Calculated properties

InGaZnO4 in a low-density amorphous state at 5.53 g/cm³, In atom (bonded to 5 O; 3.63 Å from the defect) at interstitial H (charge +1; as a hydroxyl; nearest metals Zn at 2.5 Å, In at 2.6 Å, In at 2.6 Å, In at 2.7 Å and Ga at 2.9 Å); r2SCAN (remark: such values missed their lab check, which had only other elements; a learned potential made the glass); C_Q(¹¹⁵In) -118 MHz; electric field gradient asymmetry parameter 0.88